DFT results

[r2SCAN] hexagonal B3C13Rb2 in P6/mmm: modulus of rigidity = 60 GPa, E = 149 GPa
[r2SCAN] orthorhombic Al14Pd32Ta3TiZr8 in Cmm2: mean atomic volume = 15.8 Å³ per atom
[r2SCAN+rVV10] orthorhombic Ag2CsI3 in Pnma: magnetic moment per atom = 0.00 μB/atom
[r2SCAN+U] monoclinic Fe2O3 in C2/m: ΔE_f = -1.66 eV atom⁻¹ [lab value: Fe2O3 (trigonal, R-3c): formation enthalpy = -824 kJ/mol]